Calculated properties

r2SCAN+rVV10 run on Hg3Te2S (Imm2, orthorhombic) finished: crystal density = 7.82 g/cc, energy above the convex hull of competing phases = 29 meV/atom, cohesive energy Ec = 1.88 eV/atom, electronic density of states at the Fermi level N(EF) = 0.01 per eV per atom
r2SCAN+rVV10 run on In3PS2 (P3m1, trigonal) finished: crystal density = 4.65 g/cc, energy above the convex hull of competing phases = 42 meV/atom, cohesive energy Ec = 3.49 eV/atom
r2SCAN+rVV10 run on Ta2KS4 (Pmm2, orthorhombic) finished: width of the transparency window above the lowest plasmon = 1.06 eV, photon-energy span of the hyperbolic band = 0.70 eV, C* (CIE L*C*h) = 6, CIELAB L* = 58, redness (a*) = 3, b* value = -6
r2SCAN meta-GGA run on Sn2In6Ca (Fmmm, orthorhombic) finished: magnetization M = 0.0 μB per atom
r2SCAN+rVV10 run on NbTlOF4 (Ama2, orthorhombic) finished: magnetization M = 0.0 μB per atom
r2SCAN+rVV10 run on Sn3Se2S4 (P-3m1) finished: bulk modulus B0 = 35 GPa
r2SCAN meta-GGA run on CdK6Te4 (P6_3mc, hexagonal) finished: volume = 41 A^3/atom
r2SCAN meta-GGA run on sodium yttrium oxide (R-3m, rhombohedral) finished: crystal density = 4.34 g/cc, energy above the convex hull of competing phases = 10 meV/atom, cohesive energy Ec = 5.76 eV/atom
isotropic Eliashberg theory in PBEsol run on Y2RhAg (P4/mmm) finished: superconducting Tc within the isotropic approximation to Eliashberg theory = 0.0 K
HSE06 hybrid DFT run on YSCl (Pmmn, orthorhombic) finished: calculated Eg^dir = 3.93 eV
DFT (PBE) run on InBO2 (P21) finished: magnetization M = 0.0 μB per atom
r2SCAN+rVV10 run on NaSeH (R3m, rhombohedral) finished: heat of formation = -0.7 eV/atom [experiment: NaSeH (II, R-3m): formation enthalpy = -0.4018 eV/atom]